DFT results

With r2SCAN meta-GGA, we obtain for In3Mg8Sn2 (Cmmm, #65) an interband contribution to ε2 at 0.5 eV of 41, an interband contribution to ε2 at 0.75 eV of 22, an interband contribution to ε2 at 1 eV of 31, an interband contribution to ε2 at 1.25 eV of 31, an interband contribution to ε2 at 1.5 eV of 33 and an interband contribution to ε2 at 2 eV of 38. With r2SCAN meta-GGA, we obtain for Zr6RhPt (I4/mmm) an optical dielectric constant (real part, 633 nm) of -13 and an imaginary part of the relative permittivity at 633 nm of 26. Calculations on Ca4GeN4 (P-1) with r2SCAN meta-GGA yield a single-crystal elastic constant C11 of 169 GPa, a single-crystal elastic constant C12 of 65.7 GPa, a single-crystal elastic constant C13 of 55.8 GPa, a single-crystal elastic constant C22 of 186 GPa, a single-crystal elastic constant C23 of 73.0 GPa and a single-crystal elastic constant C33 of 139 GPa. Calculations on Ba8CaMg2 (Immm, #71) with r2SCAN meta-GGA yield a volume dependence of the magnetic moment, ∂ln m/∂ln V of 0.22 and a bulk modulus of 10.1 GPa.